Calculated properties

Compound & Space group & Method & Remark & Result \\
\hline
magnesium manganese iron phosphide (MgMn$_{3}$Fe$_{3}$P$_{4}$) & P$\bar{6}$m2, hexagonal & r2SCAN & - & volume scaling exponent of the magnetic moment 0.39; K 171 GPa \\
Hf$_{3}$C$_{2}$O & C2/m, monoclinic & r2SCAN & - & optical reflectivity R at 450 nm 25 %; optical reflectivity R at 550 nm 46 %; optical reflectivity R at 633 nm 58 %; optical reflectivity R at 650 nm 60 % \\
Y-Zr compound YZr$_{2}$ & Cmcm, orthorhombic & r2SCAN & metallic, and in good metals electrons carry most of the heat & ratio of bulk to shear moduli (K/G) 2.24; P-wave velocity V$_{P}$ 4.30 km s⁻¹; transverse elastic wave velocity v$_{t}$ 2.28 km s⁻¹; Debye-averaged speed of sound 2.54 km s⁻¹; characteristic Debye temperature Θ 255 K; κ$_{min}$ 0.56 W m-1 K-1 \\
TbErNCl3 & C2/m & r2SCAN+rVV10 & 4f levels left out & E$_{hull}$ 1 meV per atom; theoretical density 5.64 g/cm3 \\